According to DFT-PBE, NaNbS2 (P6_3/mmc) has a mass per unit volume of 4.13 g/cc and an energy of cohesion of 4.79 eV per atom.
At the r²SCAN+rVV10 level, BiAuOI2 (Cmme) shows a mass per unit volume of 8.27 g/cc, a ΔE vs. competing phases of 15 meV/atom and an energy of cohesion of 3.08 eV per atom.
At the r²SCAN+rVV10 level, RbTl2SbF6 (P1) shows a mass per unit volume of 6.21 g/cc and an energy of cohesion of 3.75 eV per atom.
At the DFT-r2SCAN level, LiGaSi2O6 (Cc) shows a mass per unit volume of 2.09 g/cc and an energy of cohesion of 5.73 eV per atom.
At the r²SCAN+rVV10 level, Mn(OH)3 (Cc) shows a mass per unit volume of 3.28 g/cc, a ΔE vs. competing phases of 36 meV/atom, an energy of cohesion of 4.14 eV per atom and a D(E_F) of 0.03 per eV per atom.
At the DFT-r2SCAN level, 1T-Li2MnO2 shows a mass per unit volume of 3.69 g/cc, a ΔE vs. competing phases of 39 meV/atom and an energy of cohesion of 4.34 eV per atom.
At the DFT-r2SCAN level, Cs2ZrF6 (P6_3mc) shows a mass per unit volume of 4.22 g/cc, a ΔE vs. competing phases of 14 meV/atom and an energy of cohesion of 5.05 eV per atom.
In experiments on IrPS (pyrite type), the density is 9.4 g/cm³ (298 K, X-ray density). According to DFT-r2SCAN, IrPS (P2_13) has a mass per unit volume of 9.31 g/cc, a ΔE vs. competing phases of 14 meV/atom and an energy of cohesion of 5.36 eV per atom.
At the r²SCAN+rVV10 level, CaPdCl6 (R3) shows a mass per unit volume of 2.96 g/cc, a ΔE vs. competing phases of -10 meV/atom and an energy of cohesion of 3.24 eV per atom.
According to r²SCAN+rVV10, Cm3BO6 (Cmc21) has a mass per unit volume of 10.69 g/cc, a ΔE vs. competing phases of 67 meV/atom and an energy of cohesion of 6.91 eV per atom.
According to DFT-r2SCAN, MgMnAu2 (Fm-3m) has a mass per unit volume of 11.60 g/cc, a ΔE vs. competing phases of 23 meV/atom, an energy of cohesion of 3.40 eV per atom and a D(E_F) of 0.35 per eV per atom.
At the DFT-r2SCAN level, KNaSiF6 (F-43m) shows a mass per unit volume of 2.73 g/cc, a ΔE vs. competing phases of 15 meV/atom and an energy of cohesion of 4.69 eV per atom.